First-principles data

We ran DFT-r2SCAN on ScAgSeS [R3m] and found that its effective mass of electrons in the (001) plane is 0.68 m_e and its effective mass of electrons along the crystallographic c axis is 1.1 m_e.
We ran DFT-r2SCAN on Fe<sub>3</sub>Cr [Cmmm] and found that its electronic DOS at the Fermi energy is 0.61 per eV per atom.